Simulation summary

MS2 run on PtAg2CuAl4 (P3m1, #156) finished: electronic density of states near the Fermi level (within about 0.2 eV) = 0.182 states/eV per atom
HSE06 run on HgTl2PbCl4 (C2/m, #12) finished: volume = 33.3 A^3/atom
HSE06 run on Ti4MoAl3 (P4/mmm, #123) finished: theoretical energy band gap = 0.00 eV
r²SCAN run on SrCaIn4O8 (F-43m) finished: crystal density = 5.758 g/cc, mean nearest-neighbor separation = 2.212 Å, lattice parameter a = 9.378 Å, mean distance between the indium site and the 6 closest atoms = 2.204 Å